DFT results

CaRu2Si2 (space group I4/mmm)
functional: DFT (r2SCAN)
cell volume per atom: 16.8 A^3/atom

Ni₂Se₂BrCl (space group Pmm2, #25)
functional: r²SCAN+rVV10
cell volume per atom: 20.1 A^3/atom

Ba2Ni3Sb4 (space group C2/c)
functional: DFT (PBE)
cell volume per atom: 25.4 A^3/atom

ScMnCu (space group P4₁22, #91)
functional: DFT (r2SCAN)
cell volume per atom: 15.9 A^3/atom